- BaCaPbSrTe4 (#10): TPSS (remark: doubtful) electron effective mass 0.27 electron masses
- Bi2CdMg3Sb2Sr2 (#8): PBEsol (remark: doubtful) electron effective mass 0.20 electron masses
- Ga3In3S2Te4 (#8): MS-PBEl electron effective mass 0.34 electron masses
- Br3Nd (#63): mTASK (remark: doubtful: differences from other cells or methods may come from unequal k-meshes, smearings or other settings) electron effective mass 4.99 electron masses
- AlGaPSb (#8): r2SCAN+SOC electron effective mass 0.23 electron masses
- Br5Cs2LiNa2 (#12): WC electron effective mass 0.35 electron masses
- CdI2-type CaI2 (#164), nanosheet, 1 monolayer: LDA electron effective mass 0.59 electron masses
- CdRaSb2Sr (#36): PBEsol electron effective mass 0.25 electron masses
- Cs2KMg2Te4Tl (#8): AM05 electron effective mass 0.37 electron masses
- O12TeW3 (#148): PBEsol (remark: doubtful) electron effective mass 0.61 electron masses
- Sc6Bi2Se11S (Pm): PBEsol electron effective mass 1.06 electron masses
- AgBSe2 (#122): PBEsol electron effective mass 0.37 electron masses